At the DFT-HSE06 level, Sr2CaMgSi2 [P21/m] shows a calculated band-gap energy of 0.4 eV.

According to r²SCAN+U, monoclinic Sr2FeO3I [Cm, No. 8] has a formation energy of -2.4 eV per atom.

At the r²SCAN+D4 level, hexagonal CdWCl6 [P-6m2, No. 187] (treated as non-magnetic) shows a mass per unit volume of 3.03 g/cm^3.

According to DFT-r2SCAN, trigonal CaCO3 [P3221, No. 154] has a magnetic moment per atom of 0.0 Bohr magnetons per atom.

At the DFT-HSE06 level, monoclinic H4POBr [Cm, No. 8] shows a calculated band-gap energy of 4.5 eV.

At the DFT-PBEsol level, tetragonal RbK5O3 [P4/nmm, No. 129] shows a magnetic moment per atom of 0.0 Bohr magnetons per atom.

According to DFT-r2SCAN, α-LiMgN [F-43m, No. 216] has a mass per unit volume of 2.47 g/cm^3, a ΔE vs. competing phases of -66 meV per atom and an atomization energy per atom of 3.47 eV per atom. As measured, LiMgN (antifluorite type) has a density of 2.41 g/cm³.

At the DFT-HSE06 level, trigonal SrMg2N2 [P-3m1, No. 164] shows a calculated minimum direct band gap of 2.91 eV.

At the DFT-r2SCAN level, orthorhombic EuMnB4 [Cmmm, No. 65] shows a calculated band-gap energy of 0.0 eV.

According to DFT-HSE06, monoclinic NaBe2(BO3)F2 [C2, No. 5] has a calculated band-gap energy of 7.3 eV.

At the DFT-r2SCAN level, tetragonal YTaCo4Sn2 [I41/amd, No. 141] shows a mass per unit volume of 9.97 g/cm^3, a ΔE vs. competing phases of 68 meV per atom, an atomization energy per atom of 4.93 eV per atom and an electronic density of states at the Fermi level N(E_F) of 0.13 per eV per atom.

At the r²SCAN+U level, triclinic Rb3NiO2(O2)2 [P1, No. 1] shows a mass per unit volume of 3.39 g/cm^3 and a ΔE vs. competing phases of 46 meV per atom.

At the DFT-r2SCAN level, LuNi [Cmcm] shows a mass per unit volume of 10.54 g/cm^3, an atomization energy per atom of 4.94 eV per atom and an electronic density of states at the Fermi level N(E_F) of 0.633 per eV per atom.

At the r²SCANh level, orthorhombic AgZnBS3 [C2221, No. 20] shows a volume per atom of 17 A^3/atom.

At the DFT-HSE06 level, InSnBr3 [R3c] shows a calculated band-gap energy of 3.2 eV.

According to DFT-r2SCAN, cubic Fe4Co3Ga [Im-3m, No. 229] has a formation energy of -0.1 eV per atom.